| Crystal | Space group | Functional | Energy width ΔE of the hyperbolic window [eV] | Interband ε2 averaged over 800–2500 nm |
|---|---|---|---|---|
| RuNb₂Zr | Immm | DFT (r2SCAN) | 0.00 | 34 |
| AuAgTi₂ | Pmma | DFT (r2SCAN) | 0.00 | 28 |
| Al₄Ga₂IrLa | P4/mmm | DFT (r2SCAN) | 0.00 | 37 |
| ZnCu₃Mg₂ | P6₃/mmc | DFT (r2SCAN) | 0.00 | 57 |
| BiAg₅Y₆ | Immm | DFT (r2SCAN) | 0.00 | 29 |
| Sc4Mg3Pd | P4/mmm | DFT (r2SCAN) | 0.00 | 27 |
| Al₂AuSc₃ | P4/mmm | DFT (r2SCAN) | 0.00 | 32 |
| Pt₆Y₂B | P3̄m1 | DFT (r2SCAN) | 0.00 | 25 |
| YCu2As2O4Te2 | C2/m | DFT (r2SCAN) | 0.49 | 5.2 |
| CuPd₄Sr₂As₃ | P4̄m2 | DFT (r2SCAN) | 0.00 | 22 |
| SrPdScSe3 | Cmcm | DFT (r2SCAN) | 0.00 | 5.5 |
| AgRh₂Ca₃ | P4/mmm | DFT (r2SCAN) | 0.00 | 39 |
| C₁₈H₁₆BrS₈ | P1̄ | r2SCAN+rVV10 | 0.24 | 0.29 |
| YPtCuSi2 | P4/nmm | DFT (r2SCAN) | 0.00 | 23 |
| Al₂Pt₅Si | Pbam | DFT (r2SCAN) | 0.00 | 36 |
| SnCa₄Sb | P4/mmm | DFT (r2SCAN) | 0.00 | 1.3 |
| Al₈Ru | I4/mmm | DFT (r2SCAN) | 0.00 | 74 |
| ZnPtHf₂ | P4/mmm | DFT (r2SCAN) | 0.00 | 31 |
| Cd₃Er | Cmcm | DFT (r2SCAN) | 0.00 | 37 |
| Th₄Sb₃N₄ | Amm2 | DFT (r2SCAN) | 0.94 | 9.7 |
| Au₄Ba₃ | Cmcm | DFT (r2SCAN) | 0.00 | 24 |
| Hf2TiNi2 | Immm | DFT (r2SCAN) | 0.00 | 45 |
| ZrSc₈N₆ | R3̄ | DFT (r2SCAN) | 0.13 | 20 |
| BaNiSi | Cmce | DFT (r2SCAN) | 0.00 | 18 |